Computed values

Compound  Symmetry  Case  Method  Remark  Result
product complex of the gas-phase protolysis TaH2(CH3O)Cp2 + CH3OH → TaH(CH3O)2Cp2 + H2  -  multiplicity = 1  r²SCAN-D4//ωB97X-D3(BJ)  not checked against measurements  enthalpy minus the summed enthalpies of the isolated reactants, all at 298 K -64.5 kJ/mol
amorphous In-Ga-Zn oxide (In:Ga:Zn = 3:2:1)  -  O atom (neighbours Ga at 1.93 Å (which has 5 O), Ga at 1.95 Å (5 O), In at 2.27 Å (6 O), In at 2.47 Å (6 O)), defect-free, quenched sample 7  DFT (r2SCAN)  not checked against measurements; a learned potential made the glass  initial-state contribution to the O 1s binding energy shift from the average over O atoms in the defect-free film 0.15 eV
the reaction Hf(NH)Cl3* → Hf(NH)Cl2* + Cl* on Hf/N-terminated HfN(100)  -  -  RPBE//rev-vdW-DF2  this method puts whole depositions too far uphill  energy of reaction with all species adsorbed separately 0.51 eV
a-InGaZnO4 (cooling rate 270 K/ps)  -  O atom (bonded to 2 In and 1 Zn; 2.28 Å from the defect) at an O vacancy with one H 4.6 Å away (charge +1; as H on metal; the missing O was bonded to 1 In and 3 Zn; the metals nearest to the vacant site are Zn at 1.9 Å, Zn at 2.3 Å, In at 2.6 Å, Zn at 2.9 Å and Ga at 3.2 Å)  DFT (r2SCAN)  not checked against measurements; a learned potential made the glass; includes a lasting rearrangement of the glass; without the cell's charged background, about 0.2 eV higher per unit of positive charge; with the core hole its sign may differ  initial-state contribution to the O 1s binding energy shift from the average over O atoms in the defect-free film -0.06 eV; initial-state ΔBE(O 1s) vs. the same atom without the defect 0.43 eV
gaseous Ir(CO)(NO)  -  name: carbonyl(nitrosyl)iridium  binary-encounter-Bethe (BEB) theory on G0W0 levels//ωB97X-D3(BJ)  not checked against measurements  total electron ionization (EI) cross-section maximum 13.2 Å²; energy of the electron-impact ionisation cross-section maximum 81 eV
gallium phosphide (GaP)  F-43m, no. 216  sheared along [1-10] on (111), cell otherwise free to relax  DFT (r2SCAN)  -  relative change in shear-plane spacing at 1.4% shear strain 0.0 %; relative change in shear-plane spacing at 3.5% shear strain 0.0 %; relative change in shear-plane spacing at 7% shear strain 0.1 %; relative change in shear-plane spacing at 10.5% shear strain 0.2 %; relative change in shear-plane spacing at 14% shear strain 0.3 %; relative change in shear-plane spacing at 17.5% shear strain 0.3 %
the reaction SiH2Cl2* → SiHCl2* + H* on Ni/Si-terminated NiSi(111) precovered with 1.9 Me-amd per nm²  -  1.54 nm² cell, Me-amd: N,N'-dimethylacetamidinate  harmonic transition-state theory on optB88-vdW//rev-vdW-DF2  the same calculation in rev-vdW-DF2 missed its lab check on clean surfaces' barriers; an adsorbed state may be short-lived; the barrier may be too high, as the path starts above the reactants' lowest state; the layer rearranges into a higher form than its reference, and a lower one may exist; the search may have missed a lower arrangement of the layer; the saddle is mainly another motion than the bond's breaking  log10 of the forward rate constant in s⁻¹ at 200 °C 6.5; log10 of the forward rate constant in s⁻¹ at 300 °C 7.4; log10 of the forward rate constant in s⁻¹ at 400 °C 8.1
SiH(GeH3)2-GeH3 + OH⁻ + N(CH3)4⁺ reaction (aqueous, Si-Ge cleavage, SiGe cluster model)  -  associative mechanism, 3 additional explicit waters, preformed etchant complex at 1 mol/L  ωB97M-V/SMD//B3LYP-D4  this method missed its lab check; no saddle was found, so a constrained structure stands in for it  Gibbs free energy change ΔG on going from the separated reactants to the second TS (Si–Ge scission) at 25 °C 27.0 kJ/mol
ferroelectric LiO3Ta  -  C interstitial  DFT (r2SCAN)  -  Bader charge on C for defect charge state q = -2 -0.66 e
bixbyite O3Y2  -  H interstitial complexed with a Ca substitutional on Y, charge -1, spin 1/2, on the Y site with 6 O at a mean 2.28 Å, about C1 symmetry, nucleus: O with 4 Y at 2.26 to 2.31 Å and 1 H at 2.51 Å, 2.51 Å from the atom with the most spin  hybrid DFT (HSE06)  this charge is never the stable one  a_iso(¹⁷O) -15.0 MHz; electron–nuclear dipolar coupling constant T for ¹⁷O (A∥ = A_iso + 2T) -8.59 MHz; ¹⁷O quadrupole coupling constant -0.85 MHz; asymmetry parameter η 0.67; Voronoi atomic spin population ρ 0.049 electrons; PAW-sphere s spin population of the atom 0.002 electrons
tungsten nitride (W2N)  I41/amd, no. 141  Mn substitutional on N  DFT (r2SCAN)  -  q_Bader(Mn) -0.23 e; magnetic moment on the Mn atom 0 Bohr magnetons; V_rel 11.9 Å³; shortest manganese-nitrogen distance 2.07 angstrom; shortest manganese-tungsten distance 2.15 angstrom
bare Ir(111)  -  W atom (bonded to 6 Cl, and to Ir of the surface) of intact adsorbed WCl6, coverage 0.98 per nm²  r²SCAN+rVV10  at best metastable, as a reacted form is lower  length of the shortest tungsten–chlorine bond 2.31 angstrom; largest bonded W–Cl distance 2.60 angstrom; adsorbate–surface W–Ir bond length 2.33 angstrom; height h above the top non-H atom of the adsorbate-free slab 2.6 angstrom
gaseous SnH3Ph  -  name: trihydrido(phenyl)tin  binary-encounter-Bethe (BEB) theory on Hartree-Fock orbitals with an ωB97M-V threshold  this method missed its lab check  total electron ionization (EI) cross-section maximum 17.4 Å²
bulk ZnTe (F-43m) in which Na substitutes for 6.25% of the Zn (N_Na = 1.1×10²¹ cm⁻³)  -  non-SOC calculation, ordered array of charge-neutral dopants, undoped r2SCAN+rVV10 cell parameters  TASK on r²SCAN geometries  not checked against measurements  folding-corrected band slope dE/dk at the Fermi surface relative to the undoped band's 0.84; spectral weight of the unfolded band at the Fermi surface 80 %; Na character of the band at the Fermi surface 0.2 %; contribution of the replaced host atom to the band at the Fermi surface before doping 1.1 %
hexagonal GaN  -  Mg substitutional on Ga complexed with a Be substitutional on Ga, charge -1, spin 1/2, about C1 symmetry, nucleus: Ga with 4 N at 1.93 to 1.97 Å, 1.97 Å from the atom with the most spin  PBEsol on HSE06 geometries  the isotropic part lacks core polarization  isotropic hyperfine parameter a(⁶⁹Ga) -63.6 MHz; ⁶⁹Ga anisotropic hyperfine parameter b (A∥ = a + 2b) 2.12 MHz
pristine tantalum (110) substrate  -  surface Ta atom (bonded to H and 10 Ta, and to Si of the adsorbate; level with the adsorbate-free surface's top heavy atom) beside reacted SiH2I2 (split into SiH (on Ta), H (on Ta) and 2 × I (on Ta)), adsorbed at an areal density of 0.81/nm²  RPBE ΔSCF on r²SCAN+rVV10 geometries  its lab check passed, but had no case like this; other products may be lower  BE(Ta 4f7/2) relative to the Fermi edge with single-line experimental calibration 21.77 eV; Ta 4f7/2 BE shift from the substrate signal 0.20 eV